Calculated properties

| Compound | System | Method | Remark | Result |
|---|---|---|---|---|
| α-cristobalite SiO2(101) terminated by 4.9 non-geminal single silanol groups per nm² | reaction O-Ge(OMe)3* + Sb(SiMe3)3 → O-Ge(OMe)2(Sb(SiMe3)2)* + SiMe3(OMe) (ligand swap with a co-reactant; following O-H* + Ge(OMe)4 → O-Ge(OMe)3* + MeOH; the grafted Ge is bonded to one O of the surface), surface supercell of 1.63 nm² | rev-vdW-DF2//r2SCAN+rVV10 | not checked against measurements | adsorption energy before reaction (negative if bound) -0.67 eV; reaction energy (from the separated reactants to the separated products) -1.39 eV; reaction energy (from the separated reactants to the separated products, at the best site found) -1.54 eV; reaction energy (from the separated reactants to the adsorbed products, before desorption) -1.75 eV; desorption energy of the gaseous product 0.35 eV |
| Ge(100)-(2×1), with one SH and one H on each dimer, and every SH on the same side of the row | etch step (*Ge)2(*GeH)Ge(SH) + HF(g) → (*Ge)2GeF(SH) + *GeH2 (HF breaking the Ge-Ge dimer bond), at a site where one Ge atom starts bonded to S at 2.26, Ge at 2.45, Ge at 2.46, Ge at 2.50 Å, 1.28 nm² cell | RPBE//r2SCAN+rVV10 | not checked against measurements | adsorption energy before reaction (negative if bound) -0.19 eV; reaction energy (from the separated reactants to the product) 0.19 eV |
| otherwise H-passivated Si(110) surface | reaction AsH2C(CH3)3(g) → AsHC(CH3)3* + H* (dissociative adsorption) at two top atoms that face each other across a trough (bare Si and bare Si), surface supercell of 1.25 nm² | rev-vdW-DF2//r2SCAN+rVV10 | not checked against measurements; that state lies past the path's highest saddle | adsorption energy before reaction (negative if bound) -1.17 eV |